r2SCAN + spin-orbit coupling run on Sr3Lu2O6 in I4/mmm, holes finished: highest power factor over relaxation time (300 K) = 10 ×10¹⁰ W/(m K² s), highest power factor over relaxation time (600 K) = 22 ×10¹⁰ W/(m K² s), highest power factor over relaxation time (900 K) = 29 ×10¹⁰ W/(m K² s)